Ti2MgC in R3m, rhombohedral
functional: PET-OMAD-S (machine-learned potential)
heat of formation: -0.5 eV/atom

Ni2Ti4P3 in Amm2, orthorhombic
functional: r2SCAN+rVV10
heat of formation: -1.2 eV/atom

PdLi2I6 in P-31m, trigonal, two-dimensional (2D) nanosheet, 1-layer
functional: PET-OMAD-S+D3(BJ) (machine-learned potential)
heat of formation: -0.8 eV/atom

VZnO3 in Cmcm, orthorhombic
functional: BEEF-vdW
remark: doubtful: it includes the strain energy of another functional's geometry
heat of formation: -2.0 eV/atom

VNb2TaO8 in Imm2
functional: DFT-PBEsol
remark: not the ground state; doubtful
heat of formation: -2.6 eV/atom

TiZrN in C2/m, monoclinic
functional: r2SCAN+SOC
remark: doubtful: it includes the strain energy of another functional's geometry
heat of formation: -1.4 eV/atom

ZnBeTe2 in I-42d, tetragonal
functional: PET-OMAD-S+D3(BJ) (machine-learned potential)
heat of formation: -0.3 eV/atom

Ga2Pd3Mg3 in Cmcm, orthorhombic
functional: MACE-MPA-0 (machine-learned potential)
heat of formation: -0.6 eV/atom

V9Te5Se3 in P1, triclinic
functional: hybrid DFT (HSE06)
remark: doubtful: it includes the strain energy of another functional's geometry
heat of formation: -0.6 eV/atom

CdPb2SnS4 in P4/mmm, tetragonal
functional: BLYP
heat of formation: -0.6 eV/atom

AlMn2 in I4/mmm, tetragonal
functional: TM
remark: doubtful: it includes the strain energy of another functional's geometry
heat of formation: -0.2 eV/atom

post-perovskite MgGeO3
functional: DFT-PBEsol
heat of formation: -2.1 eV/atom
observed: MgGeO3 (phase not stated): formation enthalpy = -1208.3 kJ/mol (298 K)

Ag3CrSe4 in P-43m, cubic
functional: DFT-PBEsol
heat of formation: -0.1 eV/atom

RbBaBr3 in Pmmn
functional: vdW-DF3-opt2
remark: doubtful: it includes the strain energy of another functional's geometry
heat of formation: -2.3 eV/atom

Cs2AsP2 in C2/m, monoclinic
functional: rSCAN
remark: doubtful: it includes the strain energy of another functional's geometry
heat of formation: -0.6 eV/atom

InYI6 in C2, monoclinic, two-dimensional (2D) nanosheet, 1-layer
functional: DFT (LDA)
remark: doubtful: it includes the strain energy of another functional's geometry
heat of formation: -1.3 eV/atom